PBE+D3(BJ) run on MoSSe [P-6m2] finished: lattice constant a = 3.210 Å, lattice constant c = 12.40 Å, density = 6.212 g/cm³, mean distance to the nearest neighbour = 2.464 Å
PBE+U run on MnCu2SiO4 [Pc, #7] finished: lattice constant a = 5.639 Å, lattice constant b = 5.730 Å, lattice constant c = 8.278 Å, β of the conventional cell = 130.0 °
GGA-PBEsol run on silica [Ima2, #46] (remark: doubtful) finished: lattice constant a = 9.831 Å, lattice constant b = 8.638 Å, lattice constant c = 5.147 Å
rev-vdW-DF2 run on GeBi2Sb2Te7 [P3m1, #156], (0001) biaxial strain, ε = -1.5% finished: lattice constant a = 4.281 Å, lattice constant c = 24.22 Å, density = 7.030 g/cm³, mean distance to the nearest neighbour = 3.039 Å, shortest distance from Bi to its first shell of neighbours = 3.061 Å, longest distance from Bi to its first shell of neighbours = 3.262 Å
PBE+D3(BJ) run on MoWS3Te [P3m1, #156] finished: lattice constant a = 3.233 Å, lattice constant c = 25.09 Å, density = 7.364 g/cm³, mean distance to the nearest neighbour = 2.462 Å, shortest distance from S to its first shell of neighbours = 2.399 Å, longest distance from S to its first shell of neighbours = 2.424 Å
rev-vdW-DF2 run on MoW3Se8 [P-6m2, #187], ε_[1-100] = -0.75%, uniaxial finished: lattice constant a = 3.286 Å, lattice constant c = 26.19 Å, density = 8.639 g/cm³, mean distance to the nearest neighbour = 2.539 Å, shortest distance from W to its first shell of neighbours = 2.541 Å, longest distance from W to its first shell of neighbours = 2.546 Å
PBE+D3(BJ) run on Mo2WTaSe8 [Pmm2, #25] finished: lattice constant a = 3.317 Å, lattice constant b = 12.63 Å, lattice constant c = 5.754 Å, density = 8.187 g/cm³, mean distance to the nearest neighbour = 2.542 Å, shortest distance from W to its first shell of neighbours = 2.537 Å
GGA-PBE run on AlGa4P5 [Imm2, #44], (010) biaxial strain, ε = -1.5% finished: lattice constant a = 3.836 Å, lattice constant b = 19.63 Å, lattice constant c = 5.421 Å, density = 3.750 g/cm³, mean distance to the nearest neighbour = 2.359 Å, shortest distance from Al to its first shell of neighbours = 2.355 Å
PBE+U run on Ba2InCoO5 [Imma] finished: lattice constant a = 6.000 Å, lattice constant b = 15.76 Å, lattice constant c = 6.121 Å
r²SCAN run on WVC2 [Pmm2, #25], (001) biaxial strain, ε = -4.5% finished: lattice constant a = 2.641 Å, lattice constant b = 2.745 Å, lattice constant c = 5.125 Å, density = 11.57 g/cm³, mean distance to the nearest neighbour = 2.097 Å, shortest distance from W to its first shell of neighbours = 2.130 Å
GGA-PBEsol run on Si3C2Ge [P3m1, #156], pressurized to 6 GPa (remark: doubtful: the k-mesh, or the interpolation on it, may be too coarse) finished: lattice constant a = 3.010 Å, lattice constant c = 19.04 Å, mean distance to the nearest neighbour = 2.019 Å, longest distance from Si to its first shell of neighbours = 2.659 Å
GGA-PBE run on RuTiSr2O6 [P4/mmm, #123], pressurized to 2 GPa finished: lattice constant a = 3.913 Å, lattice constant c = 7.908 Å, density = 5.762 g/cm³, mean distance to the nearest neighbour = 2.112 Å, shortest distance from Sr to its first shell of neighbours = 2.754 Å, longest distance from Sr to its first shell of neighbours = 2.809 Å
GGA-PBEsol run on Ti2NbHfSi4 [Pmmm, #47], (001) biaxial strain, ε = -1% finished: lattice constant a = 3.582 Å, lattice constant b = 4.399 Å, lattice constant c = 7.645 Å, density = 6.610 g/cm³, mean distance to the nearest neighbour = 2.591 Å, shortest distance from Si to its first shell of neighbours = 2.555 Å
GGA-PBEsol run on P, sheet, -0.8% uniaxial strain along a shortest lattice vector finished: lattice constant a = 3.263 Å, lattice constant b = 4.463 Å, mean distance to the nearest neighbour = 2.211 Å, height between the outermost atoms = 2.119 Å, shortest distance from P to its first shell of neighbours = 2.211 Å, longest distance from P to its first shell of neighbours = 2.244 Å
GGA-PBE run on Na3BrI2 [P-3m1], +1% biaxial strain in the (0001) plane finished: lattice constant a = 4.540 Å, lattice constant c = 10.91 Å, density = 3.433 g/cm³, mean distance to the nearest neighbour = 3.168 Å, shortest distance from I to its first shell of neighbours = 3.239 Å, longest distance from I to its first shell of neighbours = 3.240 Å
GGA-PBEsol run on In2Sc5N7 [C2/m, #12], (010) biaxial strain, ε = +1.6% finished: lattice constant a = 14.17 Å, lattice constant b = 3.182 Å, lattice constant c = 7.913 Å, density = 5.544 g/cm³, mean distance to the nearest neighbour = 2.246 Å, shortest distance from Sc to its first shell of neighbours = 2.212 Å
GGA-PBEsol run on NbTaK2O6 [Pm, #6] finished: lattice constant a = 4.007 Å, lattice constant b = 3.980 Å, lattice constant c = 7.990 Å, density = 5.839 g/cm³, mean distance to the nearest neighbour = 2.108 Å, β of the conventional cell = 90.05 °
GGA-PBEsol run on Ni2GeSi [Pmc21, #26], (010) biaxial strain, ε = +3% finished: lattice constant a = 3.523 Å, lattice constant b = 5.438 Å, lattice constant c = 5.335 Å, density = 7.086 g/cm³, mean distance to the nearest neighbour = 2.312 Å, shortest distance from Ge to its first shell of neighbours = 2.337 Å
GGA-PBEsol run on MgBaLi4Si2 [Pmm2, #25] finished: lattice constant a = 4.478 Å, lattice constant b = 6.255 Å, lattice constant c = 5.842 Å, density = 2.492 g/cm³, mean distance to the nearest neighbour = 2.698 Å, shortest distance from Mg to its first shell of neighbours = 2.869 Å
GGA-PBEsol run on NaBiS2 [R-3m] finished: lattice constant a = 4.014 Å, lattice constant c = 20.17 Å, density = 5.241 g/cm³, mean distance to the nearest neighbour = 2.841 Å, shortest distance from S to its first shell of neighbours = 2.819 Å, longest distance from S to its first shell of neighbours = 2.908 Å
GGA-PBE run on Al3Sc5N8 [Pm, #6], (001) biaxial strain, ε = -0.8% finished: lattice constant a = 5.318 Å, lattice constant b = 3.065 Å, lattice constant c = 10.24 Å, density = 4.218 g/cm³, mean distance to the nearest neighbour = 2.131 Å, shortest distance from Al to its first shell of neighbours = 2.036 Å
GGA-PBEsol run on GaTiLa2O6 [P4/mmm, #123], pressurized to 15 GPa finished: lattice constant a = 3.803 Å, lattice constant c = 7.616 Å, density = 7.406 g/cm³, mean distance to the nearest neighbour = 2.051 Å, shortest distance from Ti to its first shell of neighbours = 1.902 Å, longest distance from Ti to its first shell of neighbours = 1.923 Å
r²SCAN run on SnSiO4 [P2, #3] finished: lattice constant a = 5.741 Å, lattice constant b = 5.263 Å, lattice constant c = 8.394 Å, density = 4.180 g/cm³, mean distance to the nearest neighbour = 1.713 Å, β of the conventional cell = 97.97 °
r²SCAN+D3(BJ) run on SnMoS3Se [P3m1] finished: lattice constant a = 3.410 Å, lattice constant c = 12.33 Å, density = 5.213 g/cm³, mean distance to the nearest neighbour = 2.520 Å
GGA-PBE run on Be12Pt [I4/mmm] finished: lattice constant a = 7.244 Å, lattice constant c = 4.184 Å, density = 4.587 g/cm³, mean distance to the nearest neighbour = 2.159 Å; vs observed: a = 7.237, c = 4.252 Å (ThMn12 type), density = 4.521 g/cm³ (X-ray density)
GGA-PBEsol run on AlBN2 [P3m1, #156], (0001) biaxial strain, ε = -2.4% finished: lattice constant a = 2.783 Å, lattice constant c = 4.708 Å, density = 3.461 g/cm³, mean distance to the nearest neighbour = 1.628 Å, shortest distance from Al to its first shell of neighbours = 1.782 Å, longest distance from Al to its first shell of neighbours = 1.889 Å
PBE+U run on NiRbCs2F6 [C2/m, #12] finished: lattice constant a = 11.37 Å, lattice constant b = 6.564 Å, lattice constant c = 6.565 Å, β of the conventional cell = 125.3 °
r²SCAN run on Pd2Pt4GeSi2 [Immm, #71], ε_[010] = +3%, uniaxial finished: lattice constant a = 3.881 Å, lattice constant b = 4.080 Å, lattice constant c = 18.07 Å, density = 13.02 g/cm³, mean distance to the nearest neighbour = 2.463 Å, shortest distance from Ge to its first shell of neighbours = 2.519 Å
GGA-PBEsol run on Sn2PtFe9 [Cmmm, #65], ε_[100] = +1.2%, uniaxial finished: lattice constant a = 5.323 Å, lattice constant b = 15.85 Å, lattice constant c = 3.696 Å, density = 9.963 g/cm³, mean distance to the nearest neighbour = 2.606 Å, shortest distance from Pt to its first shell of neighbours = 2.601 Å
PBE+D3(BJ) run on PtSnS4 [P2/m, #10], (100) biaxial strain, ε = -1% finished: lattice constant a = 5.379 Å, lattice constant b = 3.596 Å, lattice constant c = 6.194 Å, density = 6.127 g/cm³, mean distance to the nearest neighbour = 2.423 Å, shortest distance from Pt to its first shell of neighbours = 2.398 Å
PBE+D3(BJ) run on Ga4SeS3 [P3m1, #156], pressurized to 2 GPa finished: lattice constant a = 3.594 Å, lattice constant c = 15.06 Å, density = 4.476 g/cm³, mean distance to the nearest neighbour = 2.358 Å, shortest distance from Ga to its first shell of neighbours = 2.335 Å, longest distance from Ga to its first shell of neighbours = 2.427 Å
GGA-PBE run on HfTiCrN3 [P3m1, #156], (0001) biaxial strain, ε = -1% finished: lattice constant a = 3.062 Å, lattice constant c = 7.338 Å, density = 8.929 g/cm³, mean distance to the nearest neighbour = 2.126 Å, shortest distance from Ti to its first shell of neighbours = 2.139 Å, longest distance from Ti to its first shell of neighbours = 2.160 Å